| crystal | case | method | remark | C_Q(¹⁷O) [MHz] | asymmetry parameter of the nuclear quadrupole interaction |
|---|---|---|---|---|---|
| amorphous InGaZnO4 (cooled at 3 K/ps) | O atom (bonded to 2 In, 1 Ga and 1 Zn; 3.83 Å from the defect) at interstitial H (charge -1; as a hydroxyl; nearest metals Zn at 2.5 Å, Zn at 2.6 Å, Ga at 2.7 Å, Zn at 2.8 Å and Ga at 3.2 Å) | r2SCAN | such values missed their lab check; a learned potential made the glass; metals trap two of the electrons, and in HSE06 such forms are almost never as stable as charge +1; includes a lasting rearrangement of the glass; the sign means little, as η is near 1 | 3.67 | 0.94 |